{"formula": "Ti₄WIr₃", "sg": "Im-3m", "xc": "PBEsol", "density ρ [g cm⁻³]": 13.43, "formation energy with respect to competing phases [meV atom⁻¹]": 7, "density of states at the Fermi level [per eV per atom]": 0.75}
{"formula": "ZrTiC", "sg": "Imma", "xc": "r²SCAN", "density ρ [g cm⁻³]": 5.43, "formation energy with respect to competing phases [meV atom⁻¹]": 35, "cohesive energy Ec [eV/atom]": 6.70, "density of states at the Fermi level [per eV per atom]": 0.34}
{"formula": "ZnBeGe2N4", "sg": "I-4", "xc": "r²SCAN", "density ρ [g cm⁻³]": 5.59, "formation energy with respect to competing phases [meV atom⁻¹]": 38, "cohesive energy Ec [eV/atom]": 4.54}
{"formula": "HfTa₃C₄", "sg": "Cmmm", "xc": "PBEsol", "density ρ [g cm⁻³]": 14.25, "formation energy with respect to competing phases [meV atom⁻¹]": -1, "density of states at the Fermi level [per eV per atom]": 0.30}
{"formula": "Ca3La3Au4", "sg": "Amm2", "xc": "r²SCAN", "density ρ [g cm⁻³]": 7.69, "formation energy with respect to competing phases [meV atom⁻¹]": 13, "cohesive energy Ec [eV/atom]": 3.91, "density of states at the Fermi level [per eV per atom]": 0.90}
{"formula": "ScCoSi", "sg": "Pnma", "xc": "r²SCAN", "density ρ [g cm⁻³]": 5.04, "formation energy with respect to competing phases [meV atom⁻¹]": -58, "cohesive energy Ec [eV/atom]": 5.26, "density of states at the Fermi level [per eV per atom]": 0.33}
{"formula": "K₂TeOF₄", "sg": "C2/c", "xc": "r2SCAN+rVV10", "density ρ [g cm⁻³]": 3.60, "cohesive energy Ec [eV/atom]": 3.84}
{"formula": "Fe₅Ir₃", "sg": "R-3m", "xc": "r2SCAN+rVV10", "density ρ [g cm⁻³]": 13.57, "formation energy with respect to competing phases [meV atom⁻¹]": 146, "cohesive energy Ec [eV/atom]": 5.93, "density of states at the Fermi level [per eV per atom]": 0.84}
{"formula": "AgIn₂AsS₂", "sg": "I-4m2", "xc": "r²SCAN", "density ρ [g cm⁻³]": 5.09, "formation energy with respect to competing phases [meV atom⁻¹]": 33, "cohesive energy Ec [eV/atom]": 3.23}
{"formula": "RuIn₃", "sg": "P4₂/mnm", "xc": "r2SCAN+rVV10", "density ρ [g cm⁻³]": 8.33, "formation energy with respect to competing phases [meV atom⁻¹]": -217, "cohesive energy Ec [eV/atom]": 3.89}
{"formula": "α-Li₅AlO₄", "experiment": "Li5AlO4 (phase not stated): density = 2.22 g/cm³", "xc": "r²SCAN", "density ρ [g cm⁻³]": 2.28, "formation energy with respect to competing phases [meV atom⁻¹]": -19, "cohesive energy Ec [eV/atom]": 4.67}
{"formula": "Sr7In3O2", "sg": "Cmmm", "xc": "r²SCAN", "density ρ [g cm⁻³]": 4.80, "formation energy with respect to competing phases [meV atom⁻¹]": 6, "cohesive energy Ec [eV/atom]": 3.43, "density of states at the Fermi level [per eV per atom]": 0.32}
{"formula": "LuAlO3", "sg": "Pnma", "experiment": "density = 8.34 g/cm³ (perovskite, single crystal)", "xc": "r2SCAN+rVV10", "density ρ [g cm⁻³]": 8.43, "formation energy with respect to competing phases [meV atom⁻¹]": -7, "cohesive energy Ec [eV/atom]": 7.06}
{"formula": "InGeO₃", "sg": "P-31m", "xc": "r²SCAN", "density ρ [g cm⁻³]": 5.35, "formation energy with respect to competing phases [meV atom⁻¹]": 84, "cohesive energy Ec [eV/atom]": 4.60}
{"formula": "ordered CdSiAs₀.₅P₁.₅", "sg": "C2", "xc": "r2SCAN+rVV10", "density ρ [g cm⁻³]": 4.30, "formation energy with respect to competing phases [meV atom⁻¹]": 3, "cohesive energy Ec [eV/atom]": 3.50}
{"formula": "Nb₂Se₂S", "sg": "P2₁/m", "xc": "r²SCAN", "density ρ [g cm⁻³]": 6.28, "formation energy with respect to competing phases [meV atom⁻¹]": 38, "cohesive energy Ec [eV/atom]": 5.28, "density of states at the Fermi level [per eV per atom]": 0.37}
{"formula": "KPrTe₂", "sg": "R-3m", "xc": "r²SCAN", "density ρ [g cm⁻³]": 4.72, "formation energy with respect to competing phases [meV atom⁻¹]": -139}
{"formula": "HfV₂O₆", "sg": "P4₂/mnm", "xc": "r2SCAN+U", "density ρ [g cm⁻³]": 6.49, "formation energy with respect to competing phases [meV atom⁻¹]": 51}
{"formula": "YCu₂Si₂", "sg": "P4/nmm", "xc": "r²SCAN", "density ρ [g cm⁻³]": 5.79, "formation energy with respect to competing phases [meV atom⁻¹]": 74, "cohesive energy Ec [eV/atom]": 4.81, "density of states at the Fermi level [per eV per atom]": 0.32}
{"formula": "CrPd₂Cu", "sg": "P4/mmm", "xc": "r²SCAN", "density ρ [g cm⁻³]": 9.74, "formation energy with respect to competing phases [meV atom⁻¹]": -2, "cohesive energy Ec [eV/atom]": 4.04, "density of states at the Fermi level [per eV per atom]": 0.60}
{"formula": "Hg4SeS3", "sg": "Pmn21", "xc": "r²SCAN", "density ρ [g cm⁻³]": 7.54, "formation energy with respect to competing phases [meV atom⁻¹]": 28, "cohesive energy Ec [eV/atom]": 1.87, "density of states at the Fermi level [per eV per atom]": 0.00}
{"formula": "TaV₂C", "sg": "Cmcm", "xc": "r²SCAN", "density ρ [g cm⁻³]": 10.39, "cohesive energy Ec [eV/atom]": 6.67, "density of states at the Fermi level [per eV per atom]": 0.36}
{"formula": "In₂V₂O₇", "sg": "Fd-3m", "xc": "r²SCAN", "density ρ [g cm⁻³]": 6.19, "formation energy with respect to competing phases [meV atom⁻¹]": 87, "cohesive energy Ec [eV/atom]": 5.29}
{"formula": "La3Ir2O", "sg": "C2/c", "xc": "r²SCAN", "density ρ [g cm⁻³]": 9.51, "formation energy with respect to competing phases [meV atom⁻¹]": 104, "cohesive energy Ec [eV/atom]": 6.29, "density of states at the Fermi level [per eV per atom]": 0.43}